Within DFT-PBEsol, Fe6CoNi2Si3 (space group Imm2) is found to have a volume of 10.7 Å³/atom.
Within DFT-r2SCAN, orthorhombic Li2 S4 Si1 Zn1 (space group Pmn21, orthorhombic) (remark: without LO-TO splitting) is found to have a top optical phonon of 541 cm-1.
Within DFT-PBEsol, monoclinic Cs5 F4 I1 (space group C2/m, monoclinic) is found to have a mean electron mass of 0.44 m_e.
Within DD-PBE0, monoclinic C2H2O4 (space group P21/c, monoclinic) (at 4 GPa) is found to have a calculated band gap of 6.89 eV.